Calculated properties

near-interface regular Zn–O bond, a-HfO$_2$ on a-InGaZnO$_4$, 0.4 Å into the amorphous HfO2 from interface 1, total charge 0, reaction: Zn-O + H2 → Zn-H + H-O / r2SCAN+rVV10 (remark: one path at one site in one model; the products have a lower arrangement; not checked against measurements) / reverse barrier: 0.37 eV
the reaction SiBr2I2* → SiBr2I* + I* on Si-terminated Mo3Si(110) / r2SCAN+rVV10//rev-vdW-DF2 (remark: the same calculation in rev-vdW-DF2 missed its lab check; the barrier may be too low, as DFT didn't follow the whole path; the saddle is mainly another motion than the bond's breaking) / activation barrier from the adsorbed reactant: 0.26 eV / energy of the transition state relative to the gas-phase reactant: -1.98 eV